Q: What does RPBE give for O at a vacancy of Ni near Ni on Al's site in trigonal Ni₂Al₃ [P3̄m1] (on one Al 2d site) (remark: not checked against measurements)?
A: The formation energy relative to that of interstitial O next to a vacancy of Al, vacancy on the 2d Al site is -0.62 eV.